DFT results

formula & space group & system & theory & remark & result \\
\hline
ordered SnS0.5Te0.25Se0.25 & Pm, No. 6 & -2.4% isotropic strain within the (001) plane & rVV10 & - & E_strain 7.915 meV/atom; average in-plane stress (tensile positive) -1.945 GPa \\
Ag3 Cu2 Ni1 Sn2 & Pm, No. 6 & (001) biaxial strain, ε∥ = -2.25%, ε⊥ = 0 & PET-OMat-S (machine-learned potential) & - & E_strain 11.45 meV/atom; average in-plane stress (tensile positive) -5.224 GPa \\
ordered Hf0.5Zr0.5O2 & Pc, No. 7 & +1.5% isotropic strain within the (100) plane & PET-OMAD-S (machine-learned potential) & - & E_strain 6.044 meV/atom; average in-plane stress (tensile positive) 5.535 GPa \\
BaZnCO3F2 & P63/m & +1.5% biaxial strain in the (10-10) plane & PBEsol & - & E_strain 1.364 meV/atom; average in-plane stress (tensile positive) 1.459 GPa \\
Pb2MgS2Se & P-3m1 & +1% biaxial strain in the (0001) plane & SevenNet-l3i5 (machine-learned potential) & - & E_strain 1.265 meV/atom; average in-plane stress (tensile positive) 0.806 GPa \\
AgAu2 & Immm & -4.5% biaxial strain in the (001) plane, other dimensions held & PET-OMat-S (machine-learned potential) & - & E_strain 67.89 meV/atom; average in-plane stress (tensile positive) -15.58 GPa \\
ScVSi2 & Pmc21 & +4.5% uniaxial strain along [001], other dimensions held & PET-MAD-S 1.6 (machine-learned potential) & - & E_strain 17.00 meV/atom; σ (uniaxial, tension positive) 7.944 GPa \\
demicheleite-(Br) (BiSBr) & Pnma & +2.4% uniaxial strain along [001] & PET-OMAD-S+D3(BJ) (machine-learned potential) & - & E_strain 1.079 meV/atom; σ (uniaxial, tension positive) 0.592 GPa \\
Cu3 Pt2 & R-3m, No. 166 & +1% isotropic strain within the (11-20) plane & MEAM (force field) & - & E_strain 2.110 meV/atom; average in-plane stress (tensile positive) 2.501 GPa \\
C1 Ge1 Si6 & Cm, No. 8 & (100) biaxial strain, ε∥ = -3.6%, ε⊥ = 0 & PET-MAD-S 1.6 (machine-learned potential) & - & E_strain 35.94 meV/atom; average in-plane stress (tensile positive) -9.413 GPa \\
Rb2PdF6 & Fm-3m & -2% biaxial strain in the (001) plane & SevenNet-l3i5 (machine-learned potential) & - & E_strain 1.219 meV/atom; average in-plane stress (tensile positive) -0.538 GPa \\
As5 Ga1 In5 P1 & P3m1, No. 156 & +0.75% isotropic strain within the (0001) plane & PET-OMat-S+D3(BJ) (machine-learned potential) & - & E_strain 1.116 meV/atom; average in-plane stress (tensile positive) 0.864 GPa \\
AlB3N2P2 & - & sheet, +3% biaxial strain in its plane & GFN1-xTB (tight binding) & - & E_strain 19.82 meV/atom; average in-plane stress (tensile positive) 4.977 N/m \\
B4 Fe2 Mo1 & Immm, No. 71 & +1.5% strain applied along the [001] axis & MACE-MPA-0 (machine-learned potential) & - & E_strain 2.586 meV/atom; σ (uniaxial, tension positive) 6.550 GPa \\
ordered AlP0.25Sb0.25As0.5 & I-4, No. 82 & +0.8% isotropic strain within the (110) plane & MACE-MPA-0 (machine-learned potential) & - & E_strain 1.353 meV/atom; average in-plane stress (tensile positive) 1.124 GPa \\
gallium monoarsenide & - & -1% strain applied along the [111] axis & GFN1-xTB (tight binding) & - & E_strain 0.626 meV/atom; σ (uniaxial, tension positive) -0.854 GPa \\
Hf1 Nb1 O8 Zr2 & Pmm2, No. 25 & (001) biaxial strain, ε∥ = +2%, ε⊥ = 0 & PBEsol & - & E_strain 15.62 meV/atom; average in-plane stress (tensile positive) 11.57 GPa \\
ordered Ga0.5Al0.5N & P3m1, No. 156 & +3% strain applied along the [0001] axis & CHGNet 0.3.0 (machine-learned potential) & - & E_strain 7.280 meV/atom; σ (uniaxial, tension positive) 7.185 GPa \\
Ge1 Sc2 Se2 Te2 & I-4m2, No. 119 & -1.2% isotropic strain within the (001) plane & WC & - & E_strain 4.087 meV/atom; average in-plane stress (tensile positive) -2.036 GPa \\
platinum disulphide & P-3m1, No. 164 & -1% isotropic strain within the (0001) plane & GFN1-xTB (tight binding) & - & E_strain 0.207 meV/atom; average in-plane stress (tensile positive) -0.179 GPa \\
ordered Si0.5Ge0.5 & Pmma, No. 51 & +1% isotropic strain within the (010) plane & PBEsol & - & E_strain 2.480 meV/atom; average in-plane stress (tensile positive) 1.812 GPa \\
ordered Mg0.5Zn0.5O & P3m1, No. 156 & +1.5% strain applied along the [11-20] axis & PBEsol & - & E_strain 0.941 meV/atom; σ (uniaxial, tension positive) 1.771 GPa \\
ordered Ba0.5Sr0.5TiO3 & R3m, No. 160 & +2% isotropic strain within the (0001) plane & PET-OMAD-S (machine-learned potential) & - & E_strain 9.426 meV/atom; average in-plane stress (tensile positive) 5.935 GPa \\
Al9 Pt2 & P21/c, No. 14 & +1.5% isotropic strain within the (001) plane & PBEsol & doubtful & E_strain 5.370 meV/atom \\